monoclinic ordered Hf₀.₅Zr₀.₅O₂ [Pc, no. 7], point defect Al_Zr, ordered alloy, lowest-energy configuration for each charge state | HSE06 (remark: it may have changed its form; not checked against measurements) | formation enthalpy change of the defect in charge state -1 with -2% equibiaxial strain in the (001) plane, Fermi energy at the valence-band edge -180 meV
4H-SiC, point defect S_Si, lowest-energy configuration for each charge state | HSE06 (remark: it may have changed its form; not checked against measurements) | change in defect formation energy at -2% biaxial strain in the (001) plane for charge state 0 232 meV